crystal	symmetry	case	functional	result
Cd₃NiPdPtZr₃	P6̄2m	with the lattice vectors of Zr₃PtPdNiAl₃	DFT (PBEsol)	N(E) within ~0.4 eV of E_F 0.701 states/eV per atom
Nb₃Ru₄Zn	R3̄m	-	r2SCAN+SOC	N(E) within ~0.2 eV of E_F 0.510 states/eV per atom